Calculated properties

At the PBEsol level, ullmannite-type IrBiS shows a lowest ω$_{opt}$(Γ) (< 0 if imaginary) of 80.98 1/cm, a Tr(κ$_L$)/3 at 300 K of 17.83 W/(m K) and a directionally averaged lattice thermal conductivity at 300 K without isotope scattering of 17.96 W/(m K).
According to optB88-vdW, HfGe (Cmcm) has an atomic volume of 18.7 Å3/atom.
According to r²SCAN, CsAlC$_2$S$_6$ (No. 148) has a lowest ω$_{opt}$(Γ) (< 0 if imaginary) of 33.65 1/cm, a one-third of the trace of the high-frequency dielectric tensor of 4.770 and a static refractive index n(0) averaged over directions of 2.184.
At the HISS level, Sr$_8$RuIr$_3$ (No. 221) (+2% strain applied along the [111] axis) shows a calculated VBM–CBM gap of 0.00 eV.
According to OFR2, TlHfS$_2$Cl (No. 11) (+3% strain applied along the [010] axis) has an atomic volume of 25.7 Å3/atom.
At the optB88-vdW level, CsGeSbI6 (P312) (remark: doubtful: it relaxed to a cell whose proportions differ from the given one's by over 8%; without LO-TO splitting) shows a highest-frequency Γ mode without LO–TO splitting of 156 1/cm.
At the HSE06 level, Zr$_2$AgIn (No. 47) shows a shear sound speed (polycrystalline) of 2.310 km/s and a Debye temperature from elastic constants of 279.5 K.
At the PET-OMat-S (machine-learned potential) level, Sr$_2$ZnSbBi (No. 36) shows an atomic volume of 33.7 Å3/atom.
According to r²SCAN, Mg$_3$SSe$_2$ (No. 71) (under an applied pressure of 10 GPa) has a cell parameter a of 3.659 Å, a cell parameter along the b axis of 5.182 Å, a c of 10.99 Å, a density ρ of 4.191 g cm⁻³, an average distance from each atom to its closest neighbor of 2.559 Å and a shortest S–neighbor distance in the first coordination shell of 2.525 Å.
At the PBEsol level, RbAgBr2 (R-3m) (remark: without LO-TO splitting) shows a highest-frequency Γ mode without LO–TO splitting of 120 1/cm.
According to r²SCAN, La$_2$Sc$_2$Sn$_2$N (No. 139) (in the La$_2$Sc$_2$Ge$_2$N lattice) has an ab-plane electron-phonon resistivity at 300 K of 101.9 μΩ-cm, a ρ$_c$ (phonon-limited, 300 K) of 101.8 μΩ-cm, an e-ph coupling constant of 0.347 and an electron MFP at 300 K of 2.816 nm.
According to PBEsol, TiIrPtFe (No. 47) has a lowest ω$_{opt}$(Γ) (< 0 if imaginary) of 108.7 1/cm.
At the r²SCAN level, Ag$_3$ZnIn$_2$ (No. 123) (in the Mg$_3$ZnIn$_2$ lattice) shows a (ρλ)_c of 11.37 10⁻¹⁶ Ω m².
At the r²SCAN level, Tl$_2$Ga$_2$AlAs$_5$ (No. 160) (in the Tl$_2$Ga$_2$AlSb$_5$ lattice) shows an average DOS within approximately ±0.2 eV of the Fermi level of 0.062 states/eV per atom.
At the DD-PBE0 level, RbAgPtF$_6$ (No. 149) shows a calculated VBM–CBM gap of 7.11 eV.
According to LDA, CoPt$_2$Ni (No. 123) has a formation energy from the elements of -0.05 eV atom⁻¹.
At the TASK level, NaLiV$_2$S$_4$ (No. 164) (in the NaLiTa$_2$S$_4$ lattice) shows a calculated direct band gap of 0.736 eV.
At the r2SCAN0 level, CdSnTeO6 (P312) shows a calculated VBM–CBM gap of 4.60 eV.
At the rev-vdW-DF2 level, Li$_2$PbGeSe$_4$ (No. 121) shows an incompressibility of 37 GPa.
According to BLYP, CaZn$_3$O$_4$ (No. 115) has a lowest ω$_{opt}$(Γ) (< 0 if imaginary) of 100.1 1/cm.
At the r²SCAN level, quaternary Heusler MnCoNiSn shows a formation energy from the elements of -0.23 eV atom⁻¹.
At the GAM level, magnesium chromate (MgCrO$_4$) (No. 14) (remark: doubtful) shows a hole eff. mass (directional harmonic avg.) of 3.082 m_e.
At the PET-OMAD-S (machine-learned potential) level, CaPbTi$_2$O$_6$ (No. 38) shows an atomic volume of 12.4 Å3/atom.
At the HSE06 level, NaKInGaF$_6$ (No. 216) (+1.5% shear, axes [001] and [110]) shows an average distance from each atom to its closest neighbor of 2.150 Å, a shortest Ga–neighbor distance in the first coordination shell of 1.903 Å and a first-shell Ga bond distance (max.) of 1.905 Å.